DFT results

formula, space group, case, method, calculated bandgap [eV], measured
orthorhombic TiNbGaAl, "Pmmm, orthorhombic", -1% (100) biaxial strain, hybrid DFT (HSE06), 0.00, -
cubic LiScPtSn, "F-43m, cubic", -, sX-LDA, 0.48, -
orthorhombic CuCrO₂ (copper(I) chromite), "Cmcm, orthorhombic", +3% uniaxial deformation along [100], PBEsol+DMFT, 1.62, unstrained CuCrO2 (R-3m): band gap 3.2 eV
tetragonal HfZr₂PbO₈, "I-42m, tetragonal", -, r2SCANh, 3.42, -